MgGa2Cl8 in C2/c
functional: r2SCAN+rVV10
absolute value of eQV_zz/h at the gallium nucleus: 20.8 MHz
highest-frequency Ga NQR line: 10.8 MHz

Ba-Ca-Pt compound BaCa2Pt2 in I4/mmm
functional: r2SCAN
absolute value of eQV_zz/h at the calcium nucleus: 0.319 MHz
highest-frequency Ca NQR line: 0.068 MHz